DFT results

| formula | system | theory | S (ne = 10¹⁹ cm⁻³, T = 600 K, τ⁻¹ ∝ DOS) [μV K⁻¹] | thermoelectric power for 10¹⁹ holes/cm³ at 600 K in the DOS scattering model [μV K⁻¹] |
|---|---|---|---|---|
| α-BiTaO4 | temperature: 600, bands: hse06, doping: 19 | Boltzmann transport with scattering in proportion to the density of states (r2SCAN's bands fitted to HSE06's, with spin-orbit coupling) | -411 | 553 |